Calculated properties

Calculations on intermetallic FePtNi2 (Pmmm) with LDA yield a mean atomic volume of 11.6 Å³ per atom.

Calculations on the (001) surface of RuCoSi2 (P21) (13.7 Å film) with r2SCAN yield a N(E) within ~0.2 eV of E_F of 0.324 states/eV per atom, a DOS spin polarization near E_F of 18.32 % and a largest atomic spin magnetic moment of 0.940 μ_B.

With PET-MAD-S 1.6 (machine-learned potential), we obtain for a neutral Si antisite on the Ge site (SiGe) (site 2 of 2) in Si2CGe (P3m1) (32-atom cell, μ_i = μ_i(pure element)) an E_form of -0.28 eV.

Calculations on InGaAl2As2Sb2 (Pm) (ε_biaxial = +1.2%, strain plane (001) in the ordered-cell basis) with PBE yield a lattice parameter a of 7.438 angstrom, a b-axis length of 4.358 angstrom and a cell parameter along the c axis of 7.550 angstrom.

With PBE, we obtain for the (10-10) surface of ordered Mg0.5Zn0.5O (R-3m) (3.5-Å-thick slab) an IP of 5.50 eV.

Calculations on LuNbO4 (P21) with MACE-MPA-0 (machine-learned potential) yield a bulk modulus B of 179 GPa.

Calculations on a neutral Sb vacancy (VSb) in a sheet of GeBiSbTe4 (simulation box of 28 atoms) with PBEsol (remark: doubtful) yield a work function φ of 5.15 eV.

Calculations on the (10-10) surface of wurtzite indium nitride (12.4-Å-thick slab) with WC (remark: doubtful: it includes the strain energy of another functional's geometry) yield an E_surf of 1.29 J m-2.

With PET-OMat-S (machine-learned potential), we obtain for a neutral interstitial C atom (C_i) in face-centered cubic iridium (27-atom cell, μ_i = μ_i(pure element)) an E_form of 2.26 eV.

With optB88-vdW, we obtain for TaNbMoWSe8 (Pmm2) a heat of formation of -0.71 eV/atom.

Calculations on a Nb-for-W substitution (NbW) in tungsten tantalum telluride (WTaTe4) (P-6m2) (on 1 of 4 sublattice sites) with PBE (remark: doubtful) yield a N(E) within ~0.4 eV of E_F of 0.547 states/eV per atom.

With PBE, we obtain for intermetallic IrCuAl4 (I422) a lattice parameter a of 6.081 angstrom, a cell parameter along the c axis of 5.010 angstrom, a density ρ of 6.518 g/cm3, a mean nearest-neighbor separation of 2.572 angstrom and a min. internuclear distance of 2.505 angstrom.

With r2SCAN, we obtain for B substituting for Si in SnGeSi (P-3m1) (1 in 8) (remark: doubtful: it includes the strain energy of another functional's geometry) a substitution energy of 1.43 eV.

Calculations on a (100) film of Sn (about 12 Å thick, with In for the outermost Sn) with PBEsol (remark: doubtful: the k-mesh, or the interpolation on it, may be too coarse) yield a N(E) within ~0.2 eV of E_F of 0.541 states/eV per atom.

With r2SCAN, we obtain for an Ag-for-Zn substitution (AgZn) in stannite CuZn2GaS4 (on 1 of 8 sublattice sites) a substitution energy of 2.12 eV.

With LDA, we obtain for a neutral Ti vacancy (VTi) in titanium nitride (I4/mmm) (biaxially strained by -4.5% in the (001) plane, supercell of 32 atoms, nitrogen-rich) an E_form of -0.70 eV.